Computed values

Task: estimate the DFT (r2SCAN) result for orthorhombic BaSi₂ (Pnma) (calculated at 300 K).
Answer: lattice thermal conductivity 1.4 W/(m K), isotopically pure lattice thermal conductivity 1.4 W/(m K), lattice thermal conductivity in 100 nm grains 0.98 W/(m K), lattice thermal diffusivity 1.1 mm²/s, isochoric heat capacity 1.28 MJ/(m³ K) and heat capacity weighted anharmonic linewidth percent of frequency 2.3
When it is measured, the thermal conductivity is 1.55 W/(m K) (293 K).

Task: estimate the DFT (r2SCAN) result for La₇Rh₃ (P6₃mc).
Answer: rms displacement along one axis at 298 K (La) 0.128 Å and rms displacement along one axis at 298 K (Rh) 0.149 Å

Task: estimate the r2SCAN + SOC result for electron carriers in ZnIn₂Te₂S₂ (P1).
Answer: highest power factor over relaxation time (with a coefficient of at least 100 microvolt per K, 300 K) 1.6 ×10¹⁰ W/(m K² s) and highest power factor over relaxation time (with a coefficient of at least 100 microvolt per K, 600 K) 6.0 ×10¹⁰ W/(m K² s)

Q: What does DFT (r2SCAN) give for Nd₂Cu(SO₄)₂(TeO₃)₂ (P1̄)?
A: The rms displacement along one axis at 298 K (Nd) is 0.082 Å, the rms displacement along one axis at 298 K (Cu) is 0.090 Å, the rms displacement along one axis at 298 K (Te) is 0.085 Å, the rms displacement along one axis at 298 K (S) is 0.087 Å and the rms displacement along one axis at 298 K (O) is 0.112 Å.

Task: estimate the DFT (r2SCAN) result for Mg₂OSe (Pmmn) (calculated at 300 K).
Answer: frequency below which heat is carried in 100 nm grains (50%) 121 cm-1 and frequency below which heat is carried in 100 nm grains (90%) 382 cm-1

Q: What does DFT (r2SCAN) give for Ba₂CaO₃ (P3̄m1)?
A: The rms displacement along one axis at 0 K (Ba) is 0.038 Å, the rms displacement along one axis at 0 K (Ca) is 0.053 Å and the rms displacement along one axis at 0 K (O) is 0.068 Å.

Task: estimate the DFT (r2SCAN) result for Zr₆CuBi₂ (P6̄2m).
Answer: rms displacement along one axis at 298 K (Zr) 0.075 Å, rms displacement along one axis at 298 K (Cu) 0.084 Å and rms displacement along one axis at 298 K (Bi) 0.071 Å

Q: What does DFT (r2SCAN) give for V₂B₃ (Cmcm)?
A: The thermal expansion at 300 K (a) is 8.3 ppm/K, the thermal expansion at 300 K (b) is 4.1 ppm/K and the thermal expansion at 300 K (c) is 4.3 ppm/K.

Task: estimate the DFT (r2SCAN) result for ZnSe (R3m).
Answer: powder d 14.3 pm/V, largest d with pump and harmonic polarised alike 25.8 pm/V and Miller ratio 0.092 pm/V

Q: What does DFT (r2SCAN) give for AgAlO2 (Pna21)?
A: The static permittivity is 8.8.

Q: What does r2SCAN+U and HSE06 give for GdFe3(BO3)4 (R32)?
A: The largest shear thickness coupling k2 is 11.5 %, the largest clamped film e31f is 1.60 C/m² and the largest harvesting figure is 21.1 GPa.

Q: What does r2SCAN+U give for LiNi2P3O10 (P21/m) (at 300 K)?
A: The frequency below which heat is carried (50%) is 72 cm-1 and the frequency below which heat is carried (90%) is 163 cm-1.